DFT results

Within AM05, HfVO4 [No. 31] (remark: doubtful) is found to have a theoretical largest spacing between adjacent energy levels near the Fermi level of 1.156 eV. Within DFT (PBE), the neutral P self-interstitial (P_{i}) in In3P2Sb [No. 156] (+2% biaxial strain in the (0001) plane (cubic {111}), 24-atom supercell, referenced to the pure elements) (remark: doubtful: it includes the strain energy of another functional's geometry) is found to have a defect formation energy of 2.05 eV. Within DFT (PBEsol), N-site Se (Se_{N}) (site 2 of 8) in ordered Si1.5Ge1.5N4 [No. 6] (with 12.5% selenium) is found to have a theoretical highest occupied to lowest unoccupied eigenvalue gap of 0.000 eV. Fe [Fmmm] (under -1.2% of biaxial strain in the (110) plane) was studied in DFT-LDA, where its density of states within about 0.4 eV of the Fermi energy equals 1.388 states/eV per atom and its maximum atom-resolved spin moment equals 1.265 μB. In the lab, unstrained Fe (γ, Fm-3m) shows an ordered moment of 0.7 μB (for Fe, neutron diffraction). Within DFT (PBEsol), CdIn2Se4 (cadmium indium selenide) [No. 39] is found to have a volume of 28.2 Å^3/atom. Neutral Y on the La site (Y_{La}) in LaY2ScO6 [No. 146] (40-atom supercell, referenced to the pure elements) was studied in PET-MAD-S 1.6 (machine-learned potential), where its defect formation energy equals -0.22 eV. Within DFT (PBEsol), a neutral O-site vacancy (V_{O}) (site 4 of 4) in ordered Ba0.5Sr0.5TiO3 [No. 99] (30-atom supercell, referenced to the pure elements) is found to have a defect formation energy of 5.29 eV. Within r2SCAN+rVV10, ordered SnS1.75Se0.25 [No. 6] is found to have a theoretical largest spacing between adjacent energy levels near the Fermi level of 1.074 eV and a theoretical highest occupied to lowest unoccupied eigenvalue gap of 1.074 eV.